## Al3GeTi12 (Pmmm)
DFT (r2SCAN) results
calculated bandgap: 0.0 eV

## InN3Zr4 (P6_3/mmc)
hybrid DFT (HSE06) results
calculated bandgap: 0.0 eV

## O8PuRhSc2 (Cmmm)
hybrid DFT (HSE06) results
calculated bandgap: 1.5 eV

## Zr3Ga (I4/mmm)
DFT (r2SCAN) results
calculated bandgap: 0.0 eV

## PdGe14Si17 (Pm)
hybrid DFT (HSE06) results
calculated bandgap: 0.0 eV

## Fe2GdO5Ra (P4/mmm)
hybrid DFT (HSE06) results
calculated bandgap: 1.5 eV

## Ca2K2O6Po (C2/m)
hybrid DFT (HSE06) results
calculated bandgap: 3.2 eV

## α-BiO5PbV
hybrid DFT (HSE06) results
calculated bandgap: 4.0 eV

## Ca6CrN5 (P6_3/mcm)
hybrid DFT (HSE06) results
calculated bandgap: 2.0 eV

## Cr2Te3 (R-3)
hybrid DFT (HSE06) results
calculated bandgap: 0.0 eV

## CsCm(SeO4)2 (P-3)
hybrid DFT (HSE06) results
calculated bandgap: 5.6 eV

## N2O2Sr2U (I4/mmm)
DFT (r2SCAN) results
calculated bandgap: 1.3 eV

## MgRhPuO6 (P-31c)
hybrid DFT (HSE06) results
calculated bandgap: 1.8 eV

## Ag4F10Zr (I4/m)
hybrid DFT (HSE06) results
calculated bandgap: 0.3 eV

## EuBi2O4I (P4/mmm)
hybrid DFT (HSE06) results
calculated bandgap: 2.1 eV

## BaPtH4 (Immm)
hybrid DFT (HSE06) results
calculated bandgap: 2.9 eV